Crystal  Symmetry  System  Method  Nearest-neighbor Ge-B distance (charge state 0) [angstrom]  off-centre displacement of the Ge atom at charge 0 [angstrom]
B4C  Cm  Ge on C's site, on the 2a site with 6 B neighbours at a mean 1.74 Å  HSE06  1.84  0.22